* CaF2-type platinum dialuminide, (110) plane strained biaxially by +3%: PET-OMAD-S (machine-learned potential) strain energy per atom 14.81 meV/atom, average in-plane stress (σ$_{xx}$ + σ$_{yy}$)/2 (tensile > 0) 3.653 GPa
* fluorite-type PtSn$_{2}$ [Fm-3m, No. 225], -1.5% [111] uniaxial strain: MACE-MPA-0 (machine-learned potential) strain energy per atom 0.771 meV/atom, stress along the uniaxial loading direction (positive for tension) -0.687 GPa
* beta-brass (CuZn) [Pm-3m, No. 221], (111) plane strained biaxially by +2%: MACE-MPA-0 (machine-learned potential) strain energy per atom 7.720 meV/atom, average in-plane stress (σ$_{xx}$ + σ$_{yy}$)/2 (tensile > 0) 4.574 GPa
* NiSi2 [Fm-3m], +4.5% shear strain between [001] and [110]: GFN1-xTB (tight binding) strain energy per atom 2.064 meV/atom, shear stress 0.733 GPa
* titanium (Ti) [P6/mmm, No. 191], -1% [1-100] uniaxial strain: EAM (force field) strain energy per atom 0.703 meV/atom, stress along the uniaxial loading direction (positive for tension) -1.259 GPa
* niobium (Nb), (001) plane strained biaxially by -0.75%: MACE-MPA-0 (machine-learned potential) strain energy per atom 1.569 meV/atom, average in-plane stress (σ$_{xx}$ + σ$_{yy}$)/2 (tensile > 0) -1.856 GPa
* ordered In$_{0.5}$Ga$_{0.5}$N [R3m, No. 160], +3% [0001] uniaxial strain: GFN1-xTB (tight binding) strain energy per atom 4.939 meV/atom, stress along the uniaxial loading direction (positive for tension) 3.595 GPa
* cubic cadmium selenide [F-43m, No. 216], (001) plane strained biaxially by -1.6%: Stillinger-Weber (force field) strain energy per atom 4.267 meV/atom, average in-plane stress (σ$_{xx}$ + σ$_{yy}$)/2 (tensile > 0) -1.573 GPa
* rocksalt sodium fluoride, +2% [111] uniaxial strain: PBEsol strain energy per atom 1.036 meV/atom, stress along the uniaxial loading direction (positive for tension) 1.383 GPa
* NaNCO [R3m, No. 160], biaxially strained by +2% in the (0001) plane, cell otherwise fixed: SevenNet-0 (machine-learned potential) strain energy per atom 1.777 meV/atom, average in-plane stress (σ$_{xx}$ + σ$_{yy}$)/2 (tensile > 0) 0.897 GPa
* brucite MgH$_{2}$O$_{2}$, [11-20]–[1-100] shear strain: +1.2%: PET-MAD-S 1.6+D3(BJ) (machine-learned potential) strain energy per atom 0.205 meV/atom, shear stress 0.742 GPa
* cubic strontium fluoride, (001) plane strained biaxially by -0.8%: PET-OMat-S (machine-learned potential) strain energy per atom 0.860 meV/atom, average in-plane stress (σ$_{xx}$ + σ$_{yy}$)/2 (tensile > 0) -1.029 GPa